DFT results

## CuBaSb [P63/mmc, hexagonal]
HSE06 results
theoretical largest energy gap near the Fermi level: 0.360 eV
theoretical E_LUMO − E_HOMO: 0.360 eV

## Zn3BeTe4 [P-4m2, tetragonal], substitutional Se on the Te site (Se_Te) (next to 2 Be and 2 Zn), 1 in 16
PBE0 results
theoretical largest energy gap near the Fermi level: 3.142 eV
theoretical E_LUMO − E_HOMO: 3.142 eV